Simulation summary

With r2SCAN-D4/SMD//B3LYP-D4, we obtain for the aqueous cleavage of the Si-O bond of Si(OH)3-OB(OH)3⁻ (a cluster model of borosilicate glass) by HO2⁻ (keeping its O-O bond) (explicit solvation by 3 further H2O, 1 mol dm⁻³ etchant, by an associative mechanism) (remark: this method missed its lab check; continuum solvation is poor at so high a charge) a Gibbs free energy barrier at 25 °C (largest rise from the reactants or any preceding minimum) of 60.6 kJ mol⁻¹ and a log10 of the Eyring rate constant per bond (s⁻¹) at 25 °C and 1 M etchant of 2.2.

With DLPNO-CCSD(T)/CBS//B3LYP-D4 plus ωB97M-V/SMD solvation, we obtain for SiF3-SiH3 + HF2⁻ + NH4⁺ (aqueous Si–Si cleavage, Si cluster model) (associative mechanism, not the lowest pathway located, 3 additional explicit waters, preformed etchant complex at 1 mol/L) (remark: this method missed its lab check) a Gibbs free energy barrier at 25 °C (largest rise from the reactants or any preceding minimum) of 68.1 kJ mol⁻¹.